Simulation summary

Si(100)-(2×1), with one H on each dimer atom, reaction Si-H* + Si2Cl6 → Si-Cl* + SiH(SiCl3)Cl2 (ligand's swap with surface hydrogen; SiCl3 = trichlorosilyl), 1.18 nm² cell / r²SCAN+rVV10 / newly formed Si–Cl bond distance in the final state 2.08 Å